Computed values

Ba<sub>16</sub>Hf<sub>7</sub>ZrO<sub>32</sub> in P4/mmm by PBE0 → density 7.20 g/cm³, energy above competing phases 0 meV/atom
K2ZnSb(SH)S3 in P-1 by r²SCAN → density 2.94 g/cm³, energy above competing phases -9 meV/atom, cohesive energy 3.13 eV/atom
HfCuGe<sub>2</sub> in P4/nmm by r²SCAN → density 9.96 g/cm³, energy above competing phases -3 meV/atom, cohesive energy 4.92 eV/atom, states at Fermi level 0.36 per eV per atom
V<sub>4</sub>SiC<sub>2</sub> in Cmcm by r²SCAN → density 5.59 g/cm³, energy above competing phases 54 meV/atom, cohesive energy 6.12 eV/atom, states at Fermi level 0.53 per eV per atom
Sb<sub>4</sub>S<sub>3</sub> in R-3m by rev-vdW-DF2 → density 5.27 g/cm³, energy above competing phases 48 meV/atom, states at Fermi level 0.05 per eV per atom
TaW<sub>7</sub>Se<sub>16</sub> in P-6m2 by r2SCAN+rVV10 → density 9.11 g/cm³, energy above competing phases 5 meV/atom, cohesive energy 5.25 eV/atom, states at Fermi level 0.19 per eV per atom
InF in Pbcm by r2SCAN+rVV10 → density 5.90 g/cm³, energy above competing phases 32 meV/atom, cohesive energy 3.60 eV/atom
wurtzite HgTe in P6<sub>3</sub>mc by r2SCAN+rVV10 → density 7.84 g/cm³, cohesive energy 1.78 eV/atom, states at Fermi level 0.004 per eV per atom [experiment: HgTe (F-43m): cohesive energy 1.6 eV per atom (298 K); HgTe (zincblende, F-43m): density 8.08 g/cm³]
Li<sub>2</sub>Mo<sub>3</sub>S<sub>4</sub> in P1 by r2SCAN+rVV10 → density 4.88 g/cm³, energy above competing phases -19 meV/atom, cohesive energy 4.81 eV/atom
Ag<sub>4</sub>HgGe<sub>2</sub>S<sub>7</sub> in Cc by r2SCAN+rVV10 → density 5.36 g/cm³, energy above competing phases 4 meV/atom, cohesive energy 3.36 eV/atom [experiment: density 5.321 g/cm³ (monoclinic, X-ray density)]
hexagonal TmFe4B in P6/mmm, hexagonal by r²SCAN → density 8.70 g/cm³, energy above competing phases 15 meV/atom, states at Fermi level 0.37 per eV per atom
12R-Rb<sub>2</sub>LiFeF<sub>6</sub> by r2SCAN+U → density 4.05 g/cm³, energy above competing phases -9 meV/atom
Zr<sub>2</sub>In<sub>3</sub> in P4/m by r²SCAN → density 7.90 g/cm³, energy above competing phases -6 meV/atom, cohesive energy 4.14 eV/atom, states at Fermi level 0.51 per eV per atom
Sr<sub>6</sub>NbO<sub>8</sub> in Fm-3m by r²SCAN → density 4.81 g/cm³, energy above competing phases 65 meV/atom, cohesive energy 5.62 eV/atom
TaON in I4<sub>1</sub>md by r2SCAN+rVV10 → density 8.99 g/cm³, energy above competing phases 106 meV/atom, cohesive energy 7.47 eV/atom
lacunar spinel GaNb<sub>4</sub>S<sub>8</sub> by r²SCAN → density 4.59 g/cm³, energy above competing phases 22 meV/atom, cohesive energy 5.21 eV/atom, states at Fermi level 0.50 per eV per atom
RuAl2 in I4/mmm by r²SCAN → density 6.27 g/cm³, energy above competing phases 20 meV/atom, cohesive energy 5.25 eV/atom, states at Fermi level 0.03 per eV per atom [experiment: RuAl2 (Fddd): density 6.206 g/cm³ (X-ray)]
In7BSe20 in Cm by r2SCAN+rVV10 → density 5.27 g/cm³, energy above competing phases 68 meV/atom, cohesive energy 3.19 eV/atom
Ag<sub>2</sub>MgGeSe<sub>4</sub> in Pc by r2SCAN+rVV10 → density 5.13 g/cm³, energy above competing phases 27 meV/atom, cohesive energy 3.40 eV/atom
As<sub>2</sub>Se<sub>2</sub>S in C2/m by r2SCAN+rVV10 → density 4.76 g/cm³, energy above competing phases 36 meV/atom, cohesive energy 3.04 eV/atom
CoPt<sub>7</sub> in Fm-3m by r²SCAN → density 19.76 g/cm³, energy above competing phases 3 meV/atom, cohesive energy 5.62 eV/atom, states at Fermi level 0.95 per eV per atom
NiRhAs<sub>6</sub> in Pmmn by r²SCAN → density 6.78 g/cm³, energy above competing phases 24 meV/atom, cohesive energy 3.74 eV/atom, states at Fermi level 0.35 per eV per atom
In3VO7 in Cmcm by r²SCAN → density 6.40 g/cm³, energy above competing phases 66 meV/atom, cohesive energy 4.91 eV/atom
InGaSiTeSe in P3m1 by r²SCAN → density 4.83 g/cm³, energy above competing phases 38 meV/atom, cohesive energy 3.37 eV/atom
ReSbO<sub>6</sub> in Fm-3m by r²SCAN → density 6.16 g/cm³, cohesive energy 4.85 eV/atom
Sn<sub>2</sub>Sb<sub>2</sub>Te<sub>4</sub>S in P-3m1 by r2SCAN+rVV10 → density 6.07 g/cm³, energy above competing phases 50 meV/atom, cohesive energy 3.05 eV/atom, states at Fermi level 0.05 per eV per atom
Zr<sub>32</sub>BN<sub>40</sub> in Cm, spin-unpolarized by r²SCAN → density 6.08 g/cm³, cohesive energy 6.99 eV/atom, states at Fermi level 0.253 per eV per atom
Ba<sub>7</sub>MnRu<sub>16</sub>O<sub>48</sub> in P31m by r²SCAN → density 5.29 g/cm³, energy above competing phases 45 meV/atom, cohesive energy 5.13 eV/atom
Rb<sub>2</sub>Te<sub>5</sub> in C2/m by r2SCAN+rVV10 → density 4.94 g/cm³, energy above competing phases -19 meV/atom, cohesive energy 2.67 eV/atom
CoRu<sub>3</sub>In in Cm by r²SCAN → density 10.85 g/cm³, energy above competing phases 313 meV/atom, cohesive energy 4.96 eV/atom, states at Fermi level 0.84 per eV per atom
high-temperature V<sub>3</sub>O<sub>5</sub> by r²SCAN → density 4.78 g/cm³, energy above competing phases -5 meV/atom, cohesive energy 6.20 eV/atom, states at Fermi level 0.44 per eV per atom [experiment: V3O5 (low-temperature phase, P2/c): density 4.72 g/cm³ (298 K, calculated from X-ray cell)]
Ag<sub>4</sub>SnSe<sub>5</sub> in I4/m by r2SCAN+rVV10 → density 7.37 g/cm³, energy above competing phases 13 meV/atom, cohesive energy 3.17 eV/atom, states at Fermi level 0.35 per eV per atom